Calculated properties

DFT (r2SCAN) run on ordered InAs0.25P0.75 (P-43m) finished: phonon-induced slope of E_g(T) at 300 K without thermal expansion = -0.23 meV/K, zero-point vibrational correction to the bandgap without lattice expansion = -39 meV, electron-phonon renormalization of the band gap at 300 K (fixed lattice) = -88 meV